formula  space group  functional  calculated energy gap [eV]
Na2Co2MnO6  C2/m  r2SCAN+U  2.41
RbRaAsS4  P21/m  r2SCAN+rVV10  2.18
C12H10HgSe2  P21/c  HSE06  2.97
Zn4Au3MgSr2  P-4m2  r²SCAN  0.00